Calculated properties

formula & case & functional & remark & ¹¹⁵In NMR quadrupolar coupling parameter C_Q [MHz] & asymmetry parameter η of the electric field gradient tensor \\
\hline
a-InGaZnO$_{4}$ & In atom (bonded to 6 O at 2.12 to 2.42 Å), defect-free, melt-quenched sample 3 & r²SCAN & such values missed their lab check, which had only other elements; a learned potential made the glass & 92 & 0.75 \\